* L12 Pt3Ag (Pm-3m, No. 221), +2% uniaxial strain parallel to [110]: EAM (force field) lowest zone-center optical phonon frequency (negative if imaginary) 94.74 cm⁻¹
* SnPtS2Se2 (C2/m), -0.8% uniaxial strain along [001]: PET-MAD-S 1.6+D3(BJ) (machine-learned potential) (remark: without LO-TO splitting) highest phonon wavenumber at q = 0 (without LO–TO splitting) 323 cm⁻¹
* Ti2VZn (P4/mmm, No. 123): MACE-MPA-0 (machine-learned potential) ΔHf -0.1 eV/atom
* Mn2CoGa (F-43m), +3.6% biaxial strain in the (001) plane: PBEsol+DMFT maximum PM-phase persistent d-shell moment 3.298 Bohr magnetons, maximum short-time (τ = 0) d-shell moment 3.517 Bohr magnetons
* MgCd2Se3 (Cmc21): hybrid DFT (HSE06) calculated Eg^dir 2.223 eV
* Li2MoBr6 (R-3, No. 148): r2SCAN+rVV10 magnetization M 0.2 μB per atom
* Sc2Ge (P4/nmm, No. 129), using the Ti2Ge cell parameters: HSE12s electronic density of states near the Fermi level (within about 0.2 eV) 0.326 states/eV per atom
* TiNb5W2Al4 (I4mm): r2SCAN-L ΔHf -0.2 eV/atom